Calculated properties

Formula; Symmetry; Functional; Calculated Eg^dir [eV]
tetragonal Ca₄PI₅; I4/mmm, no. 139; HSE06@PBE; 2.994